Mo(PF3)6→SiHCl3→H2 thermal ALD of MoSi2 on Mo/Si-terminated tetragonal MoSi2 (110) (doses: 10 Pa for 2 s then 100 Pa for 10 s then 100 Pa for 10 s, with 5 s purges) was studied in a mean-field microkinetic model on optB88-vdW//rev-vdW-DF2 (worse than guessing on published processes) (remark: this model missed its lab check; some by-products' volatility is assumed; no growth of MoSi2; that may be false, as this functional puts deposition too far uphill), where its net number of Mo atoms deposited per unit area per cycle at 100 °C equals 0.00 atoms/nm², its net number of Si atoms deposited per unit area per cycle at 100 °C equals 0.00 atoms/nm², its net number of Mo atoms deposited per unit area per cycle at 200 °C equals 0.00 atoms/nm², its net number of Si atoms deposited per unit area per cycle at 200 °C equals 0.00 atoms/nm², its net number of Mo atoms deposited per unit area per cycle at 300 °C equals 0.00 atoms/nm² and its net number of Si atoms deposited per unit area per cycle at 300 °C equals 0.00 atoms/nm².